aqueous Si–Si bond cleavage in SiH2F-SiH3 (a cluster model of silicon) by H2O with the assistance of H3PO4, 3 additional explicit H₂O, etchant at 1 mol L⁻¹, associative reaction path / ωB97M-V/SMD//B3LYP-D4 (remark: this method missed its lab check; the vibrations don't confirm a saddle) / electronic energy of TS2 (Si–Si bond cleavage) relative to separated reactants: 53.9 kJ mol⁻¹
acid hydrolysis of the Si-O bond in SiF3-OB(OH)2 (a borosilicate glass cluster model) with H3O⁺ in aqueous solution, 3 additional explicit H₂O, etchant at 1 mol L⁻¹, associative reaction path / ωB97M-V/SMD//B3LYP-D4 (remark: this method missed its lab check; probably too high, as the hydronium must stay beside the bond) / electronic energy of the hydrogen-transfer transition state (TS2) referenced to the infinitely separated reactants: -16.5 kJ mol⁻¹ / electronic energy of the adduct intermediate IM2 with respect to the separated reactants: -28.4 kJ mol⁻¹ / electronic energy ΔE of the third TS (transfer of H) measured from the isolated reactants: -16.0 kJ mol⁻¹ / Eel(INT3, adduct) − Eel(separated reactants): -22.8 kJ mol⁻¹
aqueous Si-O scission with F⁻ as the etching species (SiF3-OSi(OH)3 cluster for SiO2), no extra explicit waters, [etchant] = 1 mol/L, by an associative mechanism / ωB97M-V/SMD//B3LYP-D4 (remark: this method missed its lab check; no saddle was found, so a constrained structure stands in for it; with so few waters the separated reactants lie too high, so the etchant seems too reactive) / electronic energy of the second transition state (Si–O bond breaking) with respect to the isolated reactants: -0.6 kJ mol⁻¹